crystal & space group & functional & result \\
\hline
Cu3Cr4Ti2Se12 & C2/c & r²SCAN & Cu 3d PDOS at EF (states/eV/Cu atom) 0.28; Cr 3d PDOS at EF (states/eV/Cr atom) 0.14; Ti 3d PDOS at EF (states/eV/Ti atom) 0.22; Se 4p PDOS at EF (states/eV/Se atom) 0.25 \\
Tl2CuPu3O12 & C2/m & r²SCAN shifted to the HSE06 gap & calculated absorption onset relative to the band gap 0.00 eV; direct absorption onset at α = 10 μm⁻¹ 2.79 eV; coefficient of direct absorption for 589 nm light 0.00 per μm; ideal solar cell efficiency η (thickness L = 0.5 μm, direct absorption) 15.0 % \\
CaCo2Ga5 & #71 & r²SCAN & K0 80 GPa \\
SrRh2Zn5 & #71 & r²SCAN & average QTAIM charge of Sr 1.40 e; average QTAIM charge of Rh -1.03 e; average QTAIM charge of Zn 0.13 e \\
MgZr3Pd4 & I4/mmm & r²SCAN & distance between the nearest magnesium and palladium atoms 2.79 Å; distance between the nearest zirconium and palladium atoms 2.79 Å \\
ZnPaCl6 & #12 & r²SCAN+rVV10 & electron effective mass m* 3.90 m0 \\
Nb6CrRu5 & Cmmm & r²SCAN & E_f -0.21 eV per atom \\
Sr2Ir2Ge2B & #12 & r²SCAN & E_f -0.75 eV per atom \\